DFT results

Ga at the Σ19 (116)[1-10] symmetric tilt grain boundary in bcc Mo, one impurity atom per 0.61 nm² by r2SCAN (remark: only its sign was checked against measurements) -> Rice-Wang change in work of separation per solute atom, solute at its most stable site on either fracture surface (negative if embrittling) -0.79 eV, work of separation with solute minus that without, per area (solute at the most stable site of either fracture surface) -0.21 J/m²